formula	symmetry	theory	remark	average electron effective mass [m₀]
K2Li2TiTe4	C222	rev-vdW-DF2	doubtful	1.32
CsNaHgS₂	I4̄m2	PBEsol	-	0.19
Mg3HgSe2Te2	R3m	r²SCAN	-	0.13
Al₂B₄As₃Sb₃	P3m1	r2SCAN+SOC	-	0.17
Rb2AuInBr4	P2/m	PBEsol	-	1.21
Na₂ZnPbSeS₃	Cm	MS-B86bl	-	0.25
CdPbO3	R-3	AK13	-	0.17
AgAuCdSiS₄	I4̄	AK13	-	0.30
SrSF6	C2/m	SG4	-	1.35
MgCa2S3	Immm	HSE06	doubtful	0.41
ordered In₀.₇₅Ga₀.₂₅Te₀.₂₅Se₀.₇₅	Pm	r2SCAN+D3(BJ)	doubtful	0.27
AgAlSnS₄	I4̄	BEEF-vdW	-	0.28